Simulation summary

At the LAK ΔSCF on r2SCAN geometries level, an O atom (bonded to 2 Zr at 2.17 to 2.28 Å, 1 Hf at 2.21 Å and 1 La at 2.54 Å; bonded to the added La; 4.0 Å into the orthorhombic Hf0.5Zr0.5O2 from the electrode's outer plane that the polarization points towards) at La on Hf's site (2.4 Å into the orthorhombic Hf0.5Zr0.5O2 from the electrode's outer plane that the polarization points towards) in a stack of orthorhombic Hf0.5Zr0.5O2 between W(001) electrodes (remark: atoms' shifts narrowly missed their lab check; one small model of the interface; the oxide's binding energies are probably too high) shows a core-level O 1s binding energy (from the Fermi level, calibrated to one measured line) of 530.84 eV.

According to RPBE ΔSCF on r2SCAN+rVV10 geometries, an O atom (bonded to S) of intact adsorbed SO2 on Ru(0001), with a quarter layer of O in hcp hollows (2×2) (coverage 0.99 per nm²) has a core-level O 1s binding energy (from the Fermi level, calibrated to one measured line) of 530.11 eV.

According to PBEsol ΔSCF on r2SCAN+rVV10 geometries, a surface O atom (bonded to H and Al, and to Al of the adsorbate; 0.5 Å below the adsorbate-free surface's top heavy atom) beside the adsorbed product of the step O-H* + AlMe3 → O-AlMe2* + CH4 on a-Al$_2$O$_3$ (7.2 OH/nm²) (coverage 0.90 per nm²) (remark: its lab check passed, but had no case like this; one small patch, and a learned potential made the glass; the surface is metastable, as it has a lower form; the product may have lower forms) has a core-level O 1s binding energy (from the vacuum level of the adsorbate-free surface, calibrated to one measured line) of 538.11 eV and a core-level O 1s binding-energy shift (relative to the substrate's own line) of 2.07 eV.

According to r2SCAN ΔSCF on r2SCAN+rVV10 geometries, an O atom (in C5H7O2, which has no bond to the surface; bonded to C; accepting 3 H bonds from N; one of 2 alike) of reacted acetylacetone (enol) (split into C5H7O2 (with no bond to the surface) and H (on N)) on AlN(10-10) slab with each top Al terminated by a single NH$_2$ and each top N by a single H (coverage 1.08 per nm²) (remark: its lab check passed, but had no case like this; other products may be lower) has a core-level O 1s binding energy (from the vacuum level of the adsorbate-free surface, calibrated to one measured line) of 534.92 eV.

According to HSE06 ΔSCF on r2SCAN+rVV10 geometries, a surface O atom (bonded to Si, and to Zr of the adsorbate; 0.3 Å below the adsorbate-free surface's top heavy atom) beside the adsorbed product of the step O-Zr(NEtMe)3* + NH3 → O-Zr(NH2)(NEtMe)2* + HNEtMe (earlier: Zr(NEtMe)4 binds at O-H and loses NEtMe as HNEtMe) on α-cristobalite SiO$_2$(101) surface with 4.9 single silanol groups per nm² (coverage 0.61 per nm²) (remark: its lab check passed, but had no case like this; the product may have lower forms) has a core-level O 1s binding energy (from the vacuum level of the adsorbate-free surface, calibrated to one measured line) of 536.22 eV and a core-level O 1s binding-energy shift (relative to the substrate's own line) of -1.73 eV.

At the PBEsol ΔSCF on r2SCAN+rVV10 geometries level, an O atom (in C5H7O2; bonded to C, and to In of the surface; one of 2 alike) of reacted acetylacetone (enol) (split into C5H7O2 (on In) and H (on O)) on fluorinated bixbyite In2O3(111), with 3.4 bridging F per nm² (coverage 0.56 per nm²) (remark: its lab check passed, but had no case like this; other products may be lower) shows a core-level O 1s binding energy (from the vacuum level of the adsorbate-free surface, calibrated to one measured line) of 536.91 eV and a core-level O 1s binding-energy shift (relative to the substrate's own line) of 1.33 eV.

At the PBEsol ΔSCF on r2SCAN+rVV10 geometries level, an O atom (bonded to H and S) of intact adsorbed MeSO3H on bare W(110) slab (coverage 0.88 per nm²) (remark: its lab check passed, but had no case like this; at best metastable, as a reacted form is lower) shows a core-level O 1s binding energy (from the Fermi level, calibrated to one measured line) of 533.17 eV.

According to r2SCAN ΔSCF on r2SCAN+rVV10 geometries, an O atom (bonded to C) of intact adsorbed CO2 on bare Si0.5Ge0.5(100), with buckled dimers (p(2×2)) (coverage 0.82 per nm²) (remark: one random arrangement of the alloy; less sure, as electrons probably drifted into a level that the hole pulls down) has a core-level O 1s binding energy (from the vacuum level of the adsorbate-free surface, calibrated to one measured line) of 536.08 eV.

According to HSE06 ΔSCF on r2SCAN+rVV10 geometries, a surface O atom (bonded to 2 Hf, and to Si of the adsorbate; level with the adsorbate-free surface's top heavy atom) beside reacted SiH3(NiPr2) (split into C6H16NSi (on Hf and O) and H (on Hf)) on clean (001) face of HfO$_2$ in the monoclinic phase (coverage 0.95 per nm²) (remark: its lab check passed, but had no case like this; the surface is metastable, as it has a lower form; other products may be lower) has a core-level O 1s binding energy (from the vacuum level of the adsorbate-free surface, calibrated to one measured line) of 537.13 eV and a core-level O 1s binding-energy shift (relative to the substrate's own line) of 1.09 eV.

At the HSE06 ΔSCF on r2SCAN+rVV10 geometries level, an O atom (in C3H7O; bonded to C, and to Ga of the surface) of reacted iPrOH (split into C3H7O (on Ga) and H (on N)) on clean GaN(10-10) surface (coverage 1.01 per nm²) (remark: its lab check passed, but had no case like this; other products may be lower) shows a core-level O 1s binding energy (from the vacuum level of the adsorbate-free surface, calibrated to one measured line) of 535.17 eV.

At the HSE06 ΔSCF on r2SCAN+rVV10 geometries level, a surface O atom (bonded to Ga and In, and to Ti of the adsorbate; 0.4 Å below the adsorbate-free surface's top heavy atom) beside the adsorbed product of the step O-Ti(NMe2)3* + H2O → O-Ti(NMe2)2(OH)* + HNMe2 (earlier: Ti(NMe2)4 binds at O-H and loses NMe2 as HNMe2) on amorphous InGaZnO4 with 6.9 OH per nm² (coverage 0.86 per nm²) (remark: its lab check passed, but had no case like this; one small patch, and a learned potential made the glass; the surface is metastable, as it has a lower form; the product may have lower forms) shows a core-level O 1s binding energy (from the vacuum level of the adsorbate-free surface, calibrated to one measured line) of 534.64 eV and a core-level O 1s binding-energy shift (relative to the substrate's own line) of 0.11 eV.

At the PBEsol ΔSCF on r2SCAN+rVV10 geometries level, an O atom (bonded to H and C; donating an H bond to O) of intact adsorbed acetic acid on clean (101)-oriented anatase-type TiO$_2$ surface (coverage 0.86 per nm²) shows a core-level O 1s binding energy (from the vacuum level of the adsorbate-free surface, calibrated to one measured line) of 538.93 eV and a core-level O 1s binding-energy shift (relative to the substrate's own line) of 3.26 eV.

At the r2SCAN ΔSCF on r2SCAN+rVV10 geometries level, an O atom (in a molecule with no bond to the surface; bonded to C; accepting an H bond from N) of intact adsorbed EtCOOH on β-Si3N4(0001) with 6.0 NH2 and 6.0 NH per nm² (coverage 0.67 per nm²) (remark: its lab check passed, but had no case like this) shows a core-level O 1s binding energy (from the vacuum level of the adsorbate-free surface, calibrated to one measured line) of 535.68 eV.

According to RPBE ΔSCF on r2SCAN+rVV10 geometries, a surface O atom (bonded to 3 Mo, and to Si of the adsorbate; 0.2 Å above the adsorbate-free surface's top heavy atom) beside reacted SiH2(NEt2)2 (split into C8H21N2Si (on O) and H (on Mo)) on Mo(110)-(2×1)-O (θ = 1/2, 3-fold hollow sites) (coverage 0.55 per nm²) (remark: its lab check passed, but had no case like this; other products may be lower) has a core-level O 1s binding energy (from the Fermi level, calibrated to one measured line) of 531.32 eV.

According to r2SCAN ΔSCF on r2SCAN+rVV10 geometries, a surface O atom (bonded to H and Zr, and to Si of the adsorbate; 0.6 Å above the adsorbate-free surface's top heavy atom) beside intact adsorbed SiH4 on OH-terminated m-ZrO$_2$(-111) (4.5 bridging OH nm⁻²) (coverage 0.75 per nm²) (remark: its lab check passed, but had no case like this; a bond of the surface opens) has a core-level O 1s binding energy (from the vacuum level of the adsorbate-free surface, calibrated to one measured line) of 536.87 eV, a core-level O 1s binding-energy shift (relative to the substrate's own line) of 2.21 eV, an initial-state part of the O 1s shift (relative to the substrate's own line) of 0.86 eV and a final-state (screening) part of the O 1s shift (relative to the substrate's own line) of 1.35 eV.

At the PBEsol ΔSCF on r2SCAN+rVV10 geometries level, an O atom (in C5H7O2; bonded to C, and to Zn of the surface; one of 2 alike) of reacted acetylacetone (enol) (split into C5H7O2 (on Zn) and H (on O)) on wurtzite (B4) ZnO with a bare (10-10) surface (coverage 0.75 per nm²) (remark: other products may be lower) shows a core-level O 1s binding energy (from the vacuum level of the adsorbate-free surface, calibrated to one measured line) of 536.92 eV and a core-level O 1s binding-energy shift (relative to the substrate's own line) of 1.31 eV.